{"compound": "Mg₂PtSn", "space_group": "No. 123", "system": "(110) slab, slab thickness = 6.6 Å", "method": "HSE06", "remark": "doubtful: it includes the strain energy of another functional's geometry", "surface energy σ [J m⁻²]": 0.88}
{"compound": "Ti₂NbMo₃N₆", "space_group": "No. 146", "system": "Zr incorporated on the Ti sublattice (site 1 of 2), 1/8 substitution", "method": "WC", "density of electronic states g(E) within roughly 0.4 eV on either side of the Fermi level [states/eV per atom]": 0.354}
{"compound": "Hf₃TiBi₄", "space_group": "No. 59", "system": "2D slab, 2 layers thick", "method": "r²SCAN+D3(BJ)", "cleavage energy Ecl [J m⁻²]": 0.55}
{"compound": "Mg₄Au₂Zn", "space_group": "No. 166", "system": "neutral Au vacancy, supercell of 28 atoms", "method": "r2SCAN", "average outward movement of the atoms coordinating the defect site [angstrom]": 0.017, "max. displacement of host atoms [angstrom]": 0.125}
{"compound": "Li4UO5", "space_group": "I4/m", "system": "H substituting for O (next to 5 Li and 1 U), 1 in 20", "method": "TASK", "total magnetization of the cell [μ_B]": 1, "largest on-site spin moment [μ_B]": 0.718}
{"compound": "Hg2Zn2S3Se", "space_group": "Cm", "system": "(010) surface, 4.0 Å film", "method": "PBEsol", "calculated bandgap energy [eV]": 2.05}
{"compound": "Ga₇AlTe₄Se₄", "space_group": "No. 156", "system": "Pb incorporated on the Ga sublattice (site 5 of 7), 1/21 substitution", "method": "optB86b-vdW", "calculated widest gap in the density of states around EF [eV]": 0.217, "calculated E_gap (HOMO-LUMO) [eV]": 0.000}
{"compound": "Pb5Se2Te3", "space_group": "I4/mmm", "system": "(100) surface, 8.9 Å film", "method": "LDA", "surface energy σ [J m⁻²]": 0.36}